Computed values

r2SCAN meta-GGA gives the N5 Re4 V3(10-11) surface (P-6m2) a surface energy σ of 3.2 J/m².